BEEF-vdW gives the (11-20) surface of CoNi (P-6m2) (3.7 Å film) (remark: doubtful: it includes the strain energy of another functional's geometry) a surface energy of 2.4 J/m².